DFT results

O2 on the GaAs(100) 2×2 reconstruction, As-dimer terminated, one H per dimer, coverage 0.78 per nm², intact / rev-vdW-DF2//r2SCAN+rVV10 (remark: not checked against measurements; a bond of the surface opens) / adsorption energy, negative when adsorption is favourable -1.32 eV
bare Mo(110) slab, Si atom (bonded to 2 H and 2 N, and to 4 Mo of the surface) of intact adsorbed SiH2(NHtBu)2, coverage 0.65 per nm² / r2SCAN ΔSCF on r2SCAN+rVV10 geometries (remark: not checked against measurements; at best metastable, as a reacted form is lower) / core-level Si 2p3/2 binding-energy shift (relative to Si bonded to 2 H and 2 N in gaseous SiH2(NHtBu)2, after adding the adsorbate-free surface's work function) -0.82 eV / initial-state part of the Si 2p3/2 shift (relative to Si bonded to 2 H and 2 N in gaseous SiH2(NHtBu)2, after adding the adsorbate-free surface's work function) 2.08 eV / final-state (screening) part of the Si 2p3/2 shift (relative to Si bonded to 2 H and 2 N in gaseous SiH2(NHtBu)2, after adding the adsorbate-free surface's work function) -2.90 eV
GaF3(01-12) at its fivefold site, ligand transfer F* + Ga(NMe2)3 → NMe2* + GaF(NMe2)2, which hands NMe2 to a top Ga atom (originally bonded to 5 F), 2.01 nm² cell / r2SCAN+rVV10 (remark: the saddle may be that of another motion) / r(N-Ga) at the TS, bond formed 1.90 Å / r(Ga-F) at the TS, bond formed 1.86 Å / interatomic Ga-N distance in the activated complex (bond cleaved by the reaction) 3.45 Å / minimum possible magnitude of the TS imaginary frequency 46 cm-1
gallium zinc oxide (amorphous, 2 Ga per 1 Zn), O atom (bonded to 3 Ga at 1.84 to 1.91 Å), defect-free, quenched sample 8 / HSE06 on r2SCAN geometries (remark: such values missed their lab check; a learned potential made the glass) / ¹⁷O quadrupole coupling constant (C_Q) 5.35 MHz
Pca21-phase Hf0.5Zr0.5O2 doped with 6.25% Al and 6.25% Gd (cation-site basis) and containing 3.12% compensating O vacancies (O-site basis), stress-free, one quasi-random Hf14Zr14Al2Gd2O62 cell, uniform polarization reversal with oxygen crossing the cation planes, through Pbcm / r2SCAN+rVV10 / mean distance moved by the anions relative to the cations 0.835 Å / path-averaged effective charge of an anion -2.02 e
bare Cu(111) slab, surface Cu atom (bonded to 9 Cu, and to I and In of the adsorbate; level with the adsorbate-free surface's top heavy atom) beside reacted InI3 (split into In (on Cu) and 3 × I (on Cu)), coverage 1.14 per nm² / r2SCAN ΔSCF on r2SCAN+rVV10 geometries (remark: its lab check passed, but had no case like this; other products may be lower) / Cu 2p3/2 core-level binding energy relative to E_F (calibrated against one experimental peak) 932.82 eV / Cu 2p3/2 CLS relative to the substrate component 0.02 eV / Cu 2p3/2 XPS shift due to initial-state effects, measured from the substrate's own peak -0.12 eV / final-state component of the Cu 2p3/2 CLS (referenced to the substrate line) 0.14 eV
1 Sc_Mg + 1 Li_Mg in 16-formula-unit rock-salt MgO, lowest arrangement found, stress-free, space group I4/mmm / r2SCAN+rVV10 (remark: not checked against measurements) / effective coordination number of Li 6 / maximum atomic displacement of Li relative to its ideal position 0.00 Å / average Sc–ligand bond length 2.087 Å / shortest nearest-neighbour bond length at Sc sites 2.069 Å / effective coordination number of Sc 6 / maximum atomic displacement of Sc relative to its ideal position 0.00 Å
indium gallium oxide (amorphous, 3 In per 1 Ga), O atom (bonded to 3 In; 3.32 Å from the defect) at an O vacancy holding two H (charge +2; as one H on metal and a hydroxyl; the missing O was bonded to 2 In and 2 Ga; nearest metals Ga at 1.8 Å, In at 2.4 Å, Ga at 2.4 Å, In at 2.4 Å and Ga at 3.4 Å) / r2SCAN (remark: not checked against measurements; a learned potential made the glass; without the cell's charged background, about 0.2 eV higher per unit of positive charge; with the core hole its sign may differ) / initial-state O 1s core-level binding energy shift relative to the O average in the defect-free film -0.01 eV / initial-state ΔBE(O 1s) vs. the same atom without the defect 0.11 eV
Si3N4/Al0.25Ga0.75N structure with polar interfaces, N vacancy (charge -1; 5.3 Å into the amorphous Si3N4 from the interface at the N face (000-1) of Al0.25Ga0.75N; nearest its centre are Si at 1.3 Å, Si at 1.8 Å and Si at 1.9 Å) in a stack / PBEsol on HSE06 geometries (remark: atoms' shifts narrowly missed their lab check; one small model of the interface) / defect-induced N 1s XPS binding energy shift in the initial-state approximation for the one atom of the lower-valued of 2 types located 3.0 Å from the center of the defect -0.69 eV / initial-state contribution to the defect-induced N 1s binding-energy shift ΔE_B of an individual atom 3.0 Å from the defect center (algebraically higher of 2 distinct shifts at that distance) -0.57 eV / initial-state Si 2p binding energy shift due to the defect, for a single atom 3.2 Å from the defect centre -0.25 eV / defect-induced Si 2p XPS binding energy shift in the initial-state approximation for the one atom of the lower-valued of 2 types located 3.4 Å from the center of the defect -0.56 eV / initial-state contribution to the defect-induced Si 2p binding-energy shift ΔE_B of an individual atom 3.4 Å from the defect center (algebraically higher of 2 distinct shifts at that distance) -0.34 eV
F/NH-terminated β-Si3N4(0001) (6.0 F/nm², 6.0 NH/nm²), etch step (*N)SiF3 + Cl(g) → *N• + SiClF3(g) (Cl• breaking the last Si-N back bond, from the Si side; once the site has reacted with 2 HF), 1.50 nm² cell / HSE06-D3(BJ)//r2SCAN+rVV10 with a ωB97M-V cluster correction (remark: not checked against measurements; without the halogen atom's spin-orbit coupling) / ΔE_r from isolated reactants to desorbed products 0.30 eV / energy change from the separated reactants to the products as adsorbed, desorption not included -0.10 eV
the aqueous cleavage of the Si-N bond of Si(OH)3-N(CH3)SiH3 (a cluster model of SiCN) by acid hydrolysis with H3O⁺, 3 further explicit waters, etchant at 1 mol/L, associative path / ωB97M-V/C-PCM//B3LYP-D4 (remark: this method missed its lab check; ωB97M-V's Si-N barriers are far below those from measured etch rates) / overall free-energy barrier ΔG‡ (25 °C, largest climb from the reactants or any earlier minimum) 30.4 kJ mol⁻¹ / log10 of the Eyring rate constant per bond (s⁻¹) at 25 °C and 1 M etchant 7.5
H2O* → OH* + H* step on an Ir(111) slab with 2.5 Me-amd per nm² already adsorbed, 1.61 nm² cell, Me-amd: N,N'-dimethylacetamidinate / harmonic transition-state theory on r2SCAN+rVV10//rev-vdW-DF2 (remark: the same calculation in rev-vdW-DF2 missed its lab check on clean surfaces' barriers) / log10 of the rate constant of the forward reaction in s⁻¹ at 200 °C 4.4 / log10 of the rate constant of the forward reaction in s⁻¹ at 300 °C 5.6 / log10 of the rate constant of the forward reaction in s⁻¹ at 400 °C 6.4 / common logarithm of the rate constant of the back reaction in s⁻¹ per site, at 300 °C and unit coverages 7.3 / log10(reaction probability per collision from the gas) at 300 °C, site blocking by the layer ignored -3.5